Computed values

According to PBE+D3, CsNa4Ba (P-6m2) has an average DOS within approximately ±0.4 eV of the Fermi level of 0.754 states/eV per atom.